Calculated properties

With r²SCAN ΔSCF on r²SCAN+rVV10 geometries, we obtain for an N atom (bonded to 2 C and Zr, and to Ge of the surface; one of 2 alike) of intact adsorbed ZrCp(NMe2)3 on bare Ge(100), with buckled dimers (p(2×2)) (coverage 0.78 per nm²) (remark: not checked against measurements) a core-level N 1s binding-energy shift (relative to N bonded to 2 C and Zr in gaseous ZrCp(NMe2)3, a mean over 3 such atoms) of 1.36 eV, an initial-state part of the N 1s shift (relative to N bonded to 2 C and Zr in gaseous ZrCp(NMe2)3, a mean over 3 such atoms) of 3.23 eV and a final-state (screening) part of the N 1s shift (relative to N bonded to 2 C and Zr in gaseous ZrCp(NMe2)3, a mean over 3 such atoms) of -1.87 eV.

Calculations on an N atom (in C9H24HfN3; bonded to 2 C and Hf) of reacted Hf(NEtMe)4 (split into C9H24HfN3 (on Al and N) and C3H8N (on Al)) on bare (10-10) face of AlN (surface coverage 0.59 nm⁻²) with PBEsol ΔSCF on r²SCAN+rVV10 geometries (remark: not checked against measurements; other products may be lower) yield a core-level N 1s binding-energy shift (relative to N bonded to 2 C and Hf in gaseous Hf(NEtMe)4) of 0.14 eV.

With PBEsol ΔSCF on HSE06 geometries, we obtain for an N atom (bonded to 1 H at 1.01 Å, 1 Al at 1.91 Å and 2 Ga at 1.97 Å; bonded to the added H; 1.3 Å into the Al0.25Ga0.75N from the interface at the N face (000-1) of GaN) at interstitial H (charge +1; 2.3 Å into the Al0.25Ga0.75N from the interface at the N face (000-1) of GaN) in a stack of Al0.25Ga0.75N grown pseudomorphically on GaN(0001) (remark: atoms' shifts narrowly missed their lab check; one small model of the interface; the alloy is an ordered stand-in; includes this model's interface dipole) a core-level N 1s binding-energy shift (relative to the mean line inside the GaN without the defect) of 1.03 eV, an initial-state part of the N 1s shift (relative to the mean line inside the GaN without the defect) of 0.51 eV and a final-state (screening) part of the N 1s shift (relative to the mean line inside the GaN without the defect) of 0.52 eV.

With HSE06 ΔSCF on r²SCAN+rVV10 geometries, we obtain for an N atom (bonded to 2 C and Ta, and to Si of the surface; N-C 1.48 Å, N-Ta 2.47 Å, N-surface Si 1.89 Å) of intact adsorbed Ta(NMe2)5 on p(2×2) asymmetric-dimer reconstruction of clean Si(100) (surface coverage 0.85 nm⁻²) (remark: not checked against measurements; partly dissociated, with a bond stretched by over 18%; at best metastable, as a reacted form is lower) a core-level N 1s binding-energy shift (relative to N bonded to 2 C and Ta in gaseous Ta(NMe2)5, a mean over 5 such atoms) of 1.86 eV.